Simulation summary

* hafnium vanadate (space group No. 205), point defect Hf_{i}: r2SCAN with HSE06 band edges (remark: further charges may be stable) charge-state transition level (+4/+3) referenced to the VBM 2.33 eV, charge-state transition level (+4/+3) under the CBM 1.81 eV, charge-state transition level (+3/+2) referenced to the VBM 2.71 eV, charge-state transition level (+3/+2) under the CBM 1.43 eV, charge-state transition level (+2/+1) referenced to the VBM 3.02 eV, charge-state transition level (+2/+1) under the CBM 1.13 eV
* gamma-CuMoO4 (space group P-1), (010) surface, ending in O over MoO, Cu, O, O and O, from the bulk band edges: r2SCAN conduction band minimum below the vacuum level 6.0 eV